Simulation summary

Within DFT (PBEsol), an A-step kink (close-packed edge, square microfacet) on (111) terraces of cubic platinum (Fm-3m) (kinked (659) surface without reconstruction, kink separation 9.7 Å, terraces of width 9.1 Å, 8-coordinate platinum atom counting bonds up to 3.32 Å) is found to have a displacement Δz from the ideal bulk site along the outward normal of the vicinal surface of -0.13 Å, a mean signed deviation of bond lengths from their bulk values of -1.1 % and a mean energy of the filled d states (E_F set to zero) of -2.69 eV.